First-principles data

| crystal | system | theory | distance from the Au atom to its nearest neighbour, O (charge +4) [Å] | distance from the Au atom to its nearest neighbour, O (charge +3) [Å] | distance from the Au atom to its nearest neighbour, O (charge +1) [Å] |
|---|---|---|---|---|---|
| ferroelectric orthorhombic O2Zr | Au(i) | r²SCAN | 1.97 | 1.96 | 2.10 |